According to r²SCAN+rVV10, the reaction La-O + H2 → La-H + H-O of one molecule with one La-O bond in amorphous LaAlO3 (at one 2.79 Å bond picked for a low transition state, with the attacked La bonded to 6 O, and the leaving O to 4 La at angles of 87°, 127° and 130° to the bond, before the molecule comes) (remark: a learned potential made the glass) has a Bader charge of the attacked La of 2.12 e and a Bader charge of the leaving O of -1.36 e.